Relaxed structures from a DFT study of the P vacancy at the In core of the perfect 60° dislocation in InP (F-43m)

They can include metastable forms and reference structures, such as a clean host or a free molecule. Learned potentials proposed many of the starting structures, and made any amorphous part.

The defect in the dipole's cell (In288P287, charge -1), relaxed in r2SCAN:
575
Lattice="19.6787 -20.5315 -0.9592 23.5939 20.5315 0.4259 0 0 16.707" pbc="T T T"
P 24.007 -3.792 -0.065
In 19.068 -2.967 -0.065
In 26.437 -2.913 -0.089
P 16.725 -3.874 0.043
P 21.741 -7.226 0.122
P 29.112 -7.157 0.132
In 24.151 -6.359 0.084
P 31.653 -3.593 0.129
P 21.491 -17.519 0.213
In 23.951 -16.643 0.206
P 24.125 -14.074 0.225
In 26.573 -13.237 0.228
P 26.644 -10.648 0.191
In 21.781 -9.79 0.199
In 29.079 -9.771 0.211
In 16.913 -6.414 0.21
In 31.548 -6.211 0.214
P 11.42 -0.632 0.242
In 16.752 -16.679 0.268
P 16.925 -14.123 0.337
In 19.322 -13.229 0.263
P 19.379 -10.67 0.261
In 14.616 -9.849 0.401
P 14.557 -7.318 0.412
In 34.219 -2.906 0.439
P 12.238 -10.716 0.538
In 12.067 -3.085 0.454
In 9.829 -6.619 0.643
P 42.112 -0.447 0.584
In 37.416 0.422 0.601
P 34.972 -0.42 0.659
P 7.413 -7.333 0.767
P 9.808 -4.129 0.804
P 37.949 2.948 0.767
In 5.357 -2.923 0.936
In 35.832 7.296 0.896
In 33.384 4.069 0.953
P 33.416 6.577 1.008
P 6.029 -0.435 1.145
In 1.292 0.479 1.109
P 31.011 3.248 1.092
In 31.016 10.679 1.104
In 8.563 0.39 1.169
P 9.199 2.905 1.196
In 28.668 7.332 1.153
P 28.62 9.866 1.202
In 11.784 3.612 1.278
P 11.763 6.259 1.256
P 26.293 6.478 1.318
In 14.18 7.211 1.321
P 14.205 9.823 1.262
P 21.479 9.827 1.346
In 16.639 10.678 1.328
In 23.873 10.719 1.314
P 16.727 13.259 1.331
In 26.344 14.168 1.303
P 16.85 2.957 1.443
In 26.425 3.939 1.37
P 19.106 6.396 1.383
In 21.508 7.266 1.373
P 23.947 13.274 1.351
In 19.168 14.104 1.372
P 19.4 16.664 1.439
P 26.543 16.717 1.399
In 21.85 17.563 1.441
P 14.926 -0.552 1.47
P 24.1 2.979 1.467
In 19.255 3.831 1.471
In 17.269 0.407 1.631
P 29.292 -0.463 1.748
P 22.223 -0.435 1.707
In 24.609 0.451 1.668
In 31.404 0.845 1.773
P 20.313 -3.83 2.039
In 22.702 -2.965 1.991
P 27.715 -3.791 2.06
In 15.509 -3.001 2.112
In 30.173 -2.885 2.129
P 25.385 -7.228 2.189
In 20.504 -6.383 2.203
In 27.81 -6.36 2.203
P 17.899 -17.558 2.346
In 20.321 -16.649 2.305
P 20.504 -14.09 2.345
In 22.923 -13.219 2.313
P 22.987 -10.653 2.289
P 30.272 -10.713 2.314
In 25.411 -9.8 2.271
P 18.123 -7.264 2.296
P 32.746 -7.177 2.323
In 15.784 -13.235 2.439
In 18.187 -9.813 2.355
P 15.805 -10.693 2.476
In 13.366 -6.478 2.513
In 35.211 -6.39 2.465
P 13.229 -3.956 2.522
P 35.417 -3.819 2.527
In 11.046 -9.909 2.643
In 37.913 -2.987 2.578
P 11.019 -7.4 2.716
P 38.533 -0.474 2.692
In 40.98 0.442 2.68
In 33.965 0.649 2.771
In 6.29 -6.437 2.874
In 8.78 -3.173 2.921
In 36.896 3.909 2.871
P 6.377 -3.901 3.003
P 34.51 3.139 3.004
P 36.994 6.441 2.966
In 32.241 7.378 3.114
P 2.429 -0.411 3.194
In 4.9 0.475 3.228
In 29.879 4.07 3.198
P 32.214 9.893 3.184
P 9.521 -0.728 3.289
P 5.458 3.006 3.252
In 7.972 3.806 3.279
P 8.091 6.393 3.281
P 29.844 6.58 3.264
In 10.557 7.198 3.329
In 13.006 10.742 3.34
In 27.447 10.731 3.302
In 13.556 0.26 3.431
P 13.127 2.843 3.389
P 15.442 6.369 3.426
In 25.097 7.319 3.405
P 17.856 9.814 3.421
P 25.058 9.865 3.396
In 20.274 10.679 3.435
P 27.484 13.272 3.373
In 22.774 14.138 3.445
P 27.617 3.015 3.451
In 15.544 3.783 3.498
In 22.886 3.852 3.539
P 22.726 6.41 3.461
In 17.863 7.239 3.461
P 20.362 13.244 3.457
P 23.005 16.692 3.522
In 25.427 17.604 3.499
P 20.509 2.973 3.576
P 25.772 -0.458 3.832
P 18.564 -0.45 3.756
In 20.944 0.432 3.756
In 28.101 0.499 3.77
P 23.953 -3.834 4.114
In 19.07 -2.967 4.106
In 26.37 -2.977 4.1
P 16.726 -3.873 4.217
P 21.72 -7.244 4.301
P 29.097 -7.182 4.313
In 24.128 -6.395 4.265
P 31.595 -3.575 4.292
P 21.488 -17.518 4.389
In 16.773 -16.676 4.448
In 23.949 -16.646 4.382
P 24.121 -14.079 4.401
In 19.327 -13.233 4.442
In 26.57 -13.247 4.406
P 19.375 -10.676 4.44
P 26.638 -10.66 4.368
In 21.775 -9.805 4.377
In 29.076 -9.793 4.393
In 16.915 -6.412 4.385
In 31.53 -6.225 4.378
P 11.42 -0.628 4.419
P 16.933 -14.121 4.517
In 14.62 -9.845 4.576
P 14.558 -7.314 4.588
In 12.068 -3.081 4.633
In 34.211 -2.889 4.593
P 12.242 -10.711 4.715
In 9.831 -6.613 4.823
P 34.949 -0.396 4.849
P 42.118 -0.446 4.762
In 37.424 0.438 4.786
P 7.413 -7.322 4.948
P 37.969 2.959 4.947
P 9.809 -4.124 4.982
In 5.358 -2.926 5.111
In 33.43 4.061 5.115
In 35.844 7.303 5.069
P 33.428 6.571 5.184
P 6.025 -0.436 5.323
In 8.56 0.388 5.346
In 1.295 0.48 5.286
P 31.062 3.212 5.271
In 31.015 10.692 5.289
P 9.196 2.904 5.373
P 11.761 6.258 5.431
In 28.641 7.38 5.359
P 14.206 9.819 5.441
P 28.611 9.901 5.392
In 11.782 3.61 5.454
In 26.431 3.894 5.521
P 26.294 6.443 5.481
In 14.179 7.207 5.5
In 21.505 7.264 5.542
P 21.481 9.827 5.52
In 16.642 10.671 5.507
In 23.871 10.73 5.484
P 16.734 13.251 5.513
P 23.947 13.281 5.525
In 19.174 14.103 5.55
In 26.349 14.162 5.476
P 14.928 -0.554 5.644
P 16.849 2.953 5.617
P 24.092 2.97 5.643
In 19.253 3.828 5.642
P 19.104 6.394 5.557
P 19.408 16.664 5.621
P 26.545 16.713 5.574
In 21.857 17.564 5.621
In 17.272 0.404 5.801
P 22.165 -0.457 5.897
P 29.324 -0.414 5.916
In 24.527 0.437 5.875
P 20.294 -3.843 6.22
P 27.689 -3.793 6.243
In 22.678 -2.983 6.175
In 31.409 0.891 6.217
In 15.512 -3.003 6.29
In 30.134 -2.89 6.307
P 25.379 -7.234 6.369
In 20.494 -6.394 6.384
In 27.805 -6.371 6.384
P 17.905 -17.558 6.53
In 20.326 -16.65 6.485
P 20.505 -14.091 6.526
In 22.924 -13.223 6.492
P 22.986 -10.657 6.469
P 30.272 -10.72 6.495
In 18.185 -9.817 6.533
In 25.41 -9.808 6.451
P 18.114 -7.269 6.475
P 32.735 -7.164 6.491
In 15.789 -13.233 6.618
In 35.208 -6.388 6.634
P 15.803 -10.693 6.654
In 13.368 -6.478 6.691
P 13.231 -3.956 6.7
P 35.398 -3.813 6.687
In 11.048 -9.908 6.821
In 37.908 -2.987 6.75
P 11.02 -7.4 6.893
P 38.538 -0.475 6.868
In 40.986 0.443 6.856
In 34.031 0.678 7.005
In 6.29 -6.434 7.057
In 8.779 -3.173 7.101
In 36.925 3.919 7.054
P 36.998 6.448 7.145
P 6.376 -3.899 7.183
P 34.534 3.164 7.189
In 32.252 7.376 7.291
P 2.422 -0.409 7.376
In 4.895 0.474 7.407
P 5.455 3.005 7.43
In 29.898 4.079 7.367
P 29.851 6.584 7.434
P 32.216 9.891 7.361
P 9.523 -0.728 7.467
In 7.97 3.803 7.457
P 8.09 6.389 7.46
In 10.558 7.191 7.509
In 13.003 10.745 7.513
In 27.443 10.741 7.498
In 13.559 0.258 7.608
P 13.126 2.84 7.565
P 27.623 3.04 7.626
P 15.444 6.362 7.601
P 22.719 6.411 7.634
In 17.864 7.235 7.637
In 25.087 7.327 7.551
P 17.86 9.81 7.599
P 25.055 9.87 7.563
In 20.276 10.678 7.609
P 20.366 13.243 7.634
P 27.482 13.279 7.557
In 22.777 14.139 7.623
In 15.545 3.777 7.674
In 22.874 3.855 7.709
P 23.01 16.693 7.702
In 25.43 17.605 7.674
P 20.5 2.972 7.752
P 18.542 -0.458 7.941
In 20.911 0.431 7.945
In 28.071 0.526 7.926
P 25.758 -0.458 8.015
P 23.945 -3.837 8.294
In 19.066 -2.973 8.292
In 26.359 -2.981 8.296
In 24.125 -6.399 8.447
P 16.723 -3.878 8.399
P 26.637 -10.662 8.548
P 21.717 -7.247 8.48
P 29.095 -7.184 8.491
P 31.581 -3.559 8.457
P 21.485 -17.521 8.572
In 16.774 -16.677 8.632
In 23.947 -16.648 8.562
P 24.12 -14.081 8.581
In 19.325 -13.235 8.622
In 26.57 -13.249 8.585
P 19.372 -10.678 8.619
In 21.772 -9.808 8.556
In 29.076 -9.797 8.573
In 16.912 -6.417 8.566
In 31.526 -6.223 8.557
P 11.422 -0.631 8.595
P 16.929 -14.122 8.699
In 14.617 -9.849 8.756
P 14.555 -7.318 8.767
In 12.068 -3.084 8.811
In 34.214 -2.902 8.771
P 12.239 -10.717 8.894
In 9.831 -6.618 9.002
P 34.995 -0.427 9.041
P 42.096 -0.441 8.954
In 37.455 0.433 8.976
P 7.414 -7.33 9.127
P 37.971 2.958 9.135
P 9.808 -4.128 9.16
In 35.839 7.296 9.249
In 5.358 -2.923 9.29
In 33.421 4.054 9.303
P 31.05 3.208 9.447
P 33.423 6.565 9.366
P 6.028 -0.434 9.499
In 8.562 0.389 9.522
In 1.282 0.478 9.469
In 28.659 7.355 9.55
In 31.017 10.683 9.471
P 9.197 2.905 9.551
In 11.783 3.609 9.632
P 11.762 6.256 9.611
P 26.279 6.504 9.642
P 14.21 9.814 9.607
P 28.617 9.883 9.574
In 26.392 3.979 9.651
P 19.104 6.392 9.735
In 14.181 7.203 9.672
In 21.503 7.265 9.719
P 21.478 9.826 9.696
In 16.642 10.674 9.68
In 23.871 10.722 9.66
P 16.732 13.257 9.684
P 23.948 13.275 9.702
In 19.174 14.104 9.724
In 26.345 14.17 9.657
P 14.924 -0.558 9.826
P 16.846 2.952 9.796
P 24.086 2.981 9.813
In 19.249 3.827 9.823
P 19.406 16.667 9.793
P 26.544 16.718 9.753
In 21.856 17.565 9.797
In 17.266 0.403 9.99
In 24.494 0.446 10.047
P 22.148 -0.463 10.08
P 29.32 -0.419 10.087
P 20.302 -3.842 10.403
P 27.692 -3.795 10.423
In 22.69 -2.986 10.369
In 31.409 0.896 10.424
P 25.379 -7.23 10.55
In 15.508 -3.007 10.469
In 30.146 -2.937 10.514
P 22.985 -10.655 10.647
In 25.409 -9.805 10.629
P 32.748 -7.187 10.65
In 20.496 -6.394 10.567
In 27.807 -6.375 10.565
P 17.895 -17.562 10.719
In 20.318 -16.652 10.668
P 20.503 -14.093 10.706
In 22.922 -13.222 10.671
P 30.272 -10.717 10.677
In 18.181 -9.82 10.714
P 18.116 -7.272 10.655
In 15.777 -13.24 10.799
P 15.798 -10.7 10.834
In 35.21 -6.387 10.81
In 13.364 -6.485 10.87
P 13.228 -3.963 10.878
P 35.41 -3.811 10.863
In 37.91 -2.986 10.925
In 11.045 -9.919 11.002
P 11.018 -7.41 11.073
P 38.495 -0.467 11.094
In 40.955 0.441 11.055
In 6.288 -6.433 11.232
In 34.027 0.646 11.167
In 36.903 3.908 11.24
In 8.779 -3.172 11.277
P 36.985 6.436 11.326
P 6.376 -3.898 11.359
P 34.517 3.133 11.367
P 2.428 -0.411 11.548
In 32.248 7.36 11.481
P 32.216 9.875 11.543
P 9.522 -0.728 11.643
In 4.899 0.475 11.582
P 5.457 3.006 11.608
In 7.972 3.805 11.635
In 29.97 4.031 11.619
P 8.09 6.391 11.639
P 29.857 6.548 11.63
In 27.821 0.756 11.717
P 13.128 2.841 11.743
In 10.558 7.194 11.687
In 25.084 7.328 11.748
P 25.054 9.872 11.743
In 13.009 10.733 11.679
In 27.441 10.743 11.669
P 27.481 13.28 11.732
In 13.556 0.258 11.787
P 27.58 3.225 11.778
P 15.443 6.367 11.779
P 22.717 6.416 11.811
In 17.864 7.237 11.815
P 17.858 9.812 11.774
In 20.275 10.677 11.787
P 20.364 13.242 11.809
In 22.776 14.134 11.799
P 20.501 2.973 11.93
In 15.545 3.781 11.854
In 22.872 3.863 11.889
P 23.007 16.689 11.877
In 25.427 17.604 11.853
P 18.551 -0.457 12.123
In 20.924 0.434 12.146
P 25.738 -0.464 12.216
P 23.988 -3.808 12.481
In 19.063 -2.975 12.471
In 26.428 -2.978 12.518
In 24.142 -6.374 12.634
P 16.72 -3.885 12.576
P 31.635 -3.643 12.596
P 21.491 -17.519 12.747
In 23.95 -16.644 12.739
P 26.639 -10.653 12.726
In 21.778 -9.798 12.736
P 21.733 -7.235 12.66
P 29.1 -7.172 12.672
In 16.903 -6.427 12.743
In 31.541 -6.252 12.717
In 16.749 -16.685 12.816
P 24.123 -14.076 12.758
In 19.32 -13.235 12.8
In 26.571 -13.241 12.764
P 19.377 -10.676 12.797
In 29.074 -9.783 12.753
P 11.42 -0.631 12.774
P 16.923 -14.128 12.876
In 14.593 -9.877 12.934
P 14.547 -7.34 12.943
In 34.199 -2.885 12.931
In 12.067 -3.084 12.987
P 12.215 -10.77 13.07
P 42.119 -0.453 13.118
In 9.83 -6.616 13.177
In 37.332 0.425 13.192
P 7.413 -7.325 13.302
P 9.807 -4.127 13.337
P 34.831 -0.384 13.305
P 37.94 2.94 13.32
In 35.78 7.23 13.429
In 5.356 -2.923 13.466
In 33.285 3.881 13.482
P 33.369 6.43 13.536
In 1.295 0.479 13.64
P 30.982 2.771 13.595
In 31.015 10.689 13.643
P 6.027 -0.435 13.675
In 8.562 0.389 13.699
P 9.199 2.905 13.727
In 28.656 7.371 13.723
P 28.613 9.895 13.745
In 11.784 3.611 13.809
P 11.763 6.258 13.787
P 26.283 6.497 13.831
P 14.206 9.822 13.79
In 23.872 10.72 13.843
In 26.344 14.167 13.834
In 26.383 3.965 13.932
P 19.105 6.395 13.913
In 14.181 7.21 13.852
In 21.506 7.266 13.902
P 21.479 9.827 13.875
In 16.64 10.675 13.857
P 16.73 13.255 13.861
P 23.946 13.274 13.881
In 19.171 14.102 13.9
P 26.543 16.716 13.93
P 14.925 -0.556 14.002
P 16.85 2.955 13.974
P 24.071 2.989 13.992
In 19.255 3.83 14.004
P 19.403 16.661 13.97
In 21.853 17.558 13.974
In 17.267 0.405 14.166
P 22.194 -0.442 14.262
In 24.555 0.478 14.299
In 22.697 -2.969 14.542
P 20.309 -3.834 14.576
P 27.879 -3.624 14.597
In 15.508 -3.005 14.644
In 30.424 -2.569 14.623
P 25.44 -7.17 14.724
In 20.497 -6.388 14.739
In 27.871 -6.234 14.736
In 20.324 -16.645 14.839
In 22.932 -13.203 14.846
P 30.275 -10.715 14.849
P 23.008 -10.631 14.822
In 25.433 -9.757 14.805
P 18.117 -7.273 14.829
P 32.74 -7.17 14.845
P 17.904 -17.561 14.886
P 20.513 -14.084 14.88
In 18.174 -9.824 14.886
In 30.814 0.296 14.908
In 15.754 -13.257 14.97
P 15.791 -10.712 15.008
In 13.363 -6.486 15.043
In 35.207 -6.38 14.984
P 35.392 -3.809 15.036
P 13.228 -3.963 15.052
In 37.895 -2.994 15.101
In 11.041 -9.924 15.17
P 11.017 -7.413 15.244
P 38.536 -0.484 15.221
In 40.98 0.44 15.205
In 6.287 -6.433 15.408
In 33.652 0.615 15.442
In 36.825 3.864 15.41
P 6.375 -3.898 15.535
In 8.778 -3.172 15.453
P 36.96 6.403 15.501
P 34.427 3.068 15.564
In 29.911 3.961 15.622
In 32.236 7.348 15.625
P 2.429 -0.411 15.725
P 32.212 9.866 15.706
P 9.521 -0.728 15.82
In 4.9 0.475 15.759
P 5.459 3.006 15.784
In 7.973 3.806 15.811
P 8.093 6.392 15.814
P 29.863 6.497 15.758
In 27.442 10.741 15.847
P 13.128 2.842 15.919
In 10.559 7.197 15.862
In 25.096 7.32 15.938
P 25.056 9.867 15.926
In 13.007 10.749 15.865
P 27.481 13.279 15.91
In 13.556 0.259 15.963
P 27.573 3.111 15.988
In 15.546 3.783 16.03
P 15.444 6.369 15.957
P 22.722 6.417 15.994
In 17.865 7.239 15.993
P 17.857 9.814 15.952
In 20.274 10.678 15.965
P 20.362 13.242 15.987
In 22.774 14.133 15.978
In 25.426 17.604 16.029
P 20.507 2.975 16.11
In 22.882 3.863 16.083
P 23.006 16.688 16.055
In 28.3 0.625 16.174
P 18.556 -0.45 16.295
P 25.936 -0.376 16.331
In 20.931 0.433 16.311
